With HSE06 hybrid DFT, we obtain for the Ba-S pair (Ba_Hf–S_O) in monoclinic hafnia (charge -1, spin 1/2, on the O site with 3 Hf at a mean 2.08 Å, about C1 symmetry, nucleus: Hf with 7 O at 2.05 to 2.24 Å and 1 S at 2.71 Å, 2.71 Å from the atom with the most spin) (remark: this charge is never the stable one; the isotropic part lacks core polarization) a ¹⁷⁷Hf HFC principal value A_ii (lowest in magnitude) of -10.8 MHz, a ¹⁷⁷Hf HFC principal value A_ii (second largest in magnitude) of -11.5 MHz and a ¹⁷⁷Hf HFC principal value A_ii (greatest in magnitude) of -12.1 MHz.